Simulation summary

At the DFT-HSE06 level, m-zirconia (shear strain of +2.25% between the [100] and [010] directions) shows a ⟨dNN⟩ of 2.081 Å, a shortest Zr nearest-neighbour distance of 2.032 Å and a maximum first-shell bond length around zirconium of 2.278 Å.
At the DFT-HSE06 level, the magnesium tin selenide MgSn5Se6 [C2/m] (shear strain of +1.8% between the [100] and [010] directions) shows a ⟨dNN⟩ of 2.840 Å, a shortest Se nearest-neighbour distance of 2.757 Å and a maximum first-shell bond length around selenium of 3.272 Å.
At the DFT-r2SCAN level, Hg3ZnSe3Te [Pm] (with the lattice vectors of Cd3ZnSe3Te) shows a ⟨dNN⟩ of 2.576 Å and an average distance from the Hg site to its 4 nearest neighbors of 2.693 Å.
At the DFT-r2SCAN level, 4H-germanium (shear strain of +3% between the [11-20] and [1-100] directions) shows a ⟨dNN⟩ of 2.442 Å, a shortest Ge nearest-neighbour distance of 2.442 Å and a maximum first-shell bond length around germanium of 2.474 Å.
According to DFT-r2SCAN, Ti2InN MAX phase (+3% (0001) biaxial strain, out-of-plane dimension fixed) has a ⟨dNN⟩ of 2.351 Å, a shortest Ti nearest-neighbour distance of 2.120 Å and a maximum first-shell bond length around titanium of 2.120 Å.
At the DFT-HSE06 level, the cesium palladium fluoride Cs2PdF6 [Fm-3m] (with the lattice vectors of Fr2PdF6) shows a ⟨dNN⟩ of 2.224 Å and an average distance from the Cs site to its 12 nearest neighbors of 3.320 Å.
According to DFT-PBEsol, RbBrI6 [R-3m] (with the lattice vectors of KBrI6) has a ⟨dNN⟩ of 2.912 Å and an average distance from the Rb site to its 6 nearest neighbors of 3.549 Å.
According to DFT-PBEsol, KGeVCl6 [C2] (90° spiral magnetic order) has a ⟨dNN⟩ of 2.475 Å.
According to DFT-r2SCAN, HfZrZn12In2 [I4/mmm] (on the lattice of HfZrPd12In2) has a ⟨dNN⟩ of 2.804 Å and an average distance from the Zn site to its 12 nearest neighbors of 2.825 Å.
At the DFT-r2SCAN level, the barium calcium oxide Ba4CaO5 [I4/m] (with the lattice vectors of Sr4CaO5) shows a ⟨dNN⟩ of 2.415 Å and an average distance from the Ba site to its 6 nearest neighbors of 2.607 Å.
At the DFT-r2SCAN level, the zirconium titanium nitride Zr4TiN5 [C2/m] (with the lattice vectors of Zr4TiO5) shows a ⟨dNN⟩ of 2.119 Å and a mean first-shell distance at the N site of 2.202 Å.
At the DFT-r2SCAN level, Hf2Ni4ZnGa [P-3m1] (+1.6% uniaxial strain along [1-100], other dimensions held) shows a ⟨dNN⟩ of 2.497 Å, a shortest Ga nearest-neighbour distance of 2.442 Å and a maximum first-shell bond length around gallium of 2.460 Å.
At the DFT-r2SCAN level, the chromium germanide Cr7Ge [Pm-3] ((111) in-plane biaxial strain of +1%) (remark: doubtful) shows a ⟨dNN⟩ of 2.307 Å and a shortest Cr nearest-neighbour distance of 2.234 Å.
According to DFT-r2SCAN, the strontium scandium niobium oxide Sr2ScNbO6 [I4/m] (with the lattice vectors of Sr2FeNbO6) has a ⟨dNN⟩ of 2.090 Å and an average distance from the Sc site to its 6 nearest neighbors of 2.058 Å.
According to DFT-HSE06, RbCrSe2O8 [P-3] (on the lattice of RbCrS2O8) has a ⟨dNN⟩ of 1.768 Å and an average distance from the Se site to its 4 nearest neighbors of 1.637 Å.
According to r2SCAN+D3(BJ), HfTi2S4Se2 [P-3m1] (with the lattice vectors of HfZr2S4Se2) has a ⟨dNN⟩ of 2.527 Å and an average distance from the Ti site to its 6 nearest neighbors of 2.539 Å.